Calculated properties

As measured, NaNiO2 (monoclinic low-temperature form, C2/m) has a density of 4.72 g/cm³. When NaNiO2 (sodium nickel dioxide) [Pmmn] is calculated with r2SCAN+U, the crystal density is 4.76 g/cm³ and the energy relative to competing phases is 11 meV/atom.

Measurements on GeAs2Te4 (R-3m) find a density of 6.26 g/cm³ (trigonal, X-ray density). We ran r2SCAN+rVV10 on GeAs2Te4 [R-3m] and found that its crystal density is 6.31 g/cm³, its energy relative to competing phases is 21 meV/atom and its cohesive energy is 2.87 eV/atom.